Within HSE, the Se(As) defect in tetragonal Ga4NPAs2 in #115 (substitution level 1/8) is found to have a calculated largest energy gap near the Fermi level of 0.620 eV and a calculated occupied-unoccupied gap of 0.000 eV.
RbGaSbH in P3m1 was studied in r²SCAN, where its calculated largest energy gap near the Fermi level equals 1.043 eV and its calculated occupied-unoccupied gap equals 1.043 eV.
A neutral F interstitial in Sn2PtSe6 in P-31m (27-atom cell) was studied in HSE, where its calculated largest energy gap near the Fermi level equals 0.847 eV and its calculated occupied-unoccupied gap equals 0.000 eV.
Within HSE, the Ga(P)^× defect (site 3 of 3) in monoclinic ordered Al0.8Ga0.2P0.6As0.4 in #8 (30-atom supercell) is found to have a calculated largest energy gap near the Fermi level of 0.983 eV and a calculated occupied-unoccupied gap of 0.000 eV.